## Nb3S5 (P1)
GAM results
calculated gap between filled and empty levels: 0.000 eV

## Ta5C2N3 (P-6m2)
HLE17 results
density of states within about 0.4 eV of the Fermi level: 0.457 states/eV per atom

## Fe3Ni4Ga (I4/mmm)
SevenNet-l3i5 (machine-learned potential) results
elastic constant C44: 98.76 GPa
Poisson's ratio (Hill average): 0.308
longitudinal speed of sound in a polycrystal: 5.126 km/s
transverse speed of sound in a polycrystal: 2.701 km/s
elastic Debye temperature: 400.1 K

## triclinic MgZn3Bi2Sb2N8 (#1)
MACE-MPA-0+D3(BJ) (machine-learned potential) results
remark: doubtful: it relaxed to a cell whose proportions differ from the given one's by over 8%
bulk modulus: 125 GPa

## orthorhombic intermetallic Nb4Cu3 (#65), tantalum on the niobium site (15-fold site), 1 in 16
r²SCAN+D3(BJ)-ATM+SOC results
remark: doubtful: it includes the strain energy of another functional's geometry
substitution energy: 0.0 eV

## orthorhombic intermetallic ScTiIr (#62)
MACE-MPA-0 (machine-learned potential) results
volume: 18 Å³/atom

## Al3NP2 (Imm2), Pb substituting for Al (next to 2 N), 1 in 27
DFT (r2SCAN) results
lattice constant a: 3.648 Å
lattice constant b: 10.92 Å
lattice constant c: 5.074 Å
mean distance from the doped site to its 2 nearest neighbours: 2.502 Å
change in volume per atom: 2.015 %

## rhombohedral SnGe3Se3Te (#160)
DFT (PBEsol) results
remark: doubtful: the gap is so narrow that the bands may be inverted
mean electron mass: 0.12 m_e

## monoclinic intermetallic SrPdIn4 (#11)
DFT (r2SCAN) results
density of states within about 0.4 eV of the Fermi level: 0.367 states/eV per atom

## orthorhombic intermetallic AuAg2 (#70), gallium on the gold site, 1 in 8
DFT (PBEsol) results
density of states within about 0.4 eV of the Fermi level: 0.274 states/eV per atom

## CaMn6As4 (P-6m2)
DFT (r2SCAN) results
remark: not the ground state
density of states within about 0.4 eV of the Fermi level: 0.599 states/eV per atom
spin polarisation near the Fermi level: -16.28 %
largest spin moment on one atom: 3.689 μB

## rhombohedral intermetallic Sr5InAl8 (#166), neutral indium-on-strontium antisite defect (18-fold site), 28-atom cell, from the pure elements
DFT (r2SCAN) results
defect formation energy: 1.3 eV